Compound & Space group & Functional & Result \\
\hline
orthorhombic SrB$_{2}$S$_{4}$ & Cccm & r2SCAN meta-GGA & hydrostatic pressure coefficient of the energy gap -45.5 meV/GPa; theoretical slope of E$_{g}$ versus the natural logarithm of volume 2.10 eV; theoretical derivative of the smallest direct gap with respect to ln V 2.04 eV; bulk modulus under hydrostatic loading 46.0 GPa \\
orthorhombic Ca$_{2}$AlRhO$_{5}$ & Cmc2$_{1}$ & r2SCAN meta-GGA & hydrostatic pressure coefficient of the energy gap 12.4 meV/GPa; theoretical slope of E$_{g}$ versus the natural logarithm of volume -1.37 eV; theoretical derivative of the smallest direct gap with respect to ln V -1.60 eV; bulk modulus under hydrostatic loading 110 GPa \\
Cu2F5 & P-1 & r2SCAN meta-GGA & hydrostatic pressure coefficient of the energy gap -19.7 meV/GPa; theoretical slope of E$_{g}$ versus the natural logarithm of volume 0.87 eV; theoretical derivative of the smallest direct gap with respect to ln V 0.75 eV; relative change in magnetic moment per unit volumetric strain, (dM/M)/(dV/V) -0.55; bulk modulus under hydrostatic loading 44.3 GPa \\
C11H11AgN2O3S & P-1 & r2SCAN+rVV10 & hydrostatic pressure coefficient of the energy gap -90.8 meV/GPa; theoretical slope of E$_{g}$ versus the natural logarithm of volume 1.50 eV; theoretical derivative of the smallest direct gap with respect to ln V 1.50 eV; bulk modulus under hydrostatic loading 16.5 GPa \\
orthorhombic MgSeO$_{4}$ & Pnma & r2SCAN meta-GGA & hydrostatic pressure coefficient of the energy gap 36.8 meV/GPa; theoretical slope of E$_{g}$ versus the natural logarithm of volume -2.29 eV; theoretical derivative of the smallest direct gap with respect to ln V -3.31 eV; bulk modulus under hydrostatic loading 62.1 GPa \\
BaRh2(P2O7)2 & P-1 & r2SCAN meta-GGA & hydrostatic pressure coefficient of the energy gap 41.7 meV/GPa; theoretical slope of E$_{g}$ versus the natural logarithm of volume -2.59 eV; theoretical derivative of the smallest direct gap with respect to ln V -2.89 eV; bulk modulus under hydrostatic loading 62.1 GPa \\
monoclinic Bi$_{3}$ScCr$_{2}$O$_{12}$ & C2/c & r2SCAN meta-GGA & hydrostatic pressure coefficient of the energy gap -78.3 meV/GPa; theoretical slope of E$_{g}$ versus the natural logarithm of volume 5.20 eV; theoretical derivative of the smallest direct gap with respect to ln V 5.69 eV; bulk modulus under hydrostatic loading 66.4 GPa \\
tetragonal CsNaCdS$_{2}$ & I-4m2 & r2SCAN+rVV10 & hydrostatic pressure coefficient of the energy gap 47.4 meV/GPa; theoretical slope of E$_{g}$ versus the natural logarithm of volume -1.23 eV; theoretical derivative of the smallest direct gap with respect to ln V -1.23 eV; bulk modulus under hydrostatic loading 26.0 GPa \\
monoclinic C$_{8}$H$_{14}$CuO$_{12}$ & P2$_{1}$ & r2SCAN+rVV10 & hydrostatic pressure coefficient of the energy gap -75.6 meV/GPa; theoretical slope of E$_{g}$ versus the natural logarithm of volume 1.75 eV; theoretical derivative of the smallest direct gap with respect to ln V 1.74 eV; bulk modulus under hydrostatic loading 23.2 GPa \\
MgFeSi4O10 & P4/ncc & r2SCAN+U & hydrostatic pressure coefficient of the energy gap 0.3 meV/GPa; theoretical slope of E$_{g}$ versus the natural logarithm of volume -0.03 eV; theoretical derivative of the smallest direct gap with respect to ln V -0.03 eV; relative change in magnetic moment per unit volumetric strain, (dM/M)/(dV/V) -0.02; bulk modulus under hydrostatic loading 117 GPa \\
C8H8AgN3O3 & P-1, no. 2 & r2SCAN+rVV10 & hydrostatic pressure coefficient of the energy gap -9.4 meV/GPa; theoretical slope of E$_{g}$ versus the natural logarithm of volume 0.18 eV; theoretical derivative of the smallest direct gap with respect to ln V 0.18 eV; bulk modulus under hydrostatic loading 19.5 GPa \\
orthorhombic BiInS & Pnma & r2SCAN+rVV10 & hydrostatic pressure coefficient of the energy gap -15.1 meV/GPa; theoretical slope of E$_{g}$ versus the natural logarithm of volume 0.43 eV; theoretical derivative of the smallest direct gap with respect to ln V -1.10 eV; bulk modulus under hydrostatic loading 28.8 GPa \\
Ca3N2 & R-3c & r2SCAN meta-GGA & hydrostatic pressure coefficient of the energy gap 37.5 meV/GPa; theoretical slope of E$_{g}$ versus the natural logarithm of volume -2.87 eV; theoretical derivative of the smallest direct gap with respect to ln V -3.16 eV; bulk modulus under hydrostatic loading 76.6 GPa \\
triclinic MgCr$_{2}$O$_{2}$(PO$_{4}$)$_{2}$ & P-1 & r2SCAN+U & hydrostatic pressure coefficient of the energy gap 8.5 meV/GPa; theoretical slope of E$_{g}$ versus the natural logarithm of volume -1.01 eV; theoretical derivative of the smallest direct gap with respect to ln V -0.33 eV; relative change in magnetic moment per unit volumetric strain, (dM/M)/(dV/V) 0.67; bulk modulus under hydrostatic loading 119 GPa \\
monoclinic NiCoP$_{2}$O$_{7}$ & C2 & r2SCAN+U & hydrostatic pressure coefficient of the energy gap -3.1 meV/GPa; theoretical slope of E$_{g}$ versus the natural logarithm of volume 0.45 eV; theoretical derivative of the smallest direct gap with respect to ln V 0.64 eV; relative change in magnetic moment per unit volumetric strain, (dM/M)/(dV/V) 0.03; bulk modulus under hydrostatic loading 145 GPa \\
tetragonal YZnAsO & P4/nmm & r2SCAN meta-GGA & hydrostatic pressure coefficient of the energy gap 7.4 meV/GPa; theoretical slope of E$_{g}$ versus the natural logarithm of volume -0.60 eV; theoretical derivative of the smallest direct gap with respect to ln V -0.49 eV; bulk modulus under hydrostatic loading 81.1 GPa \\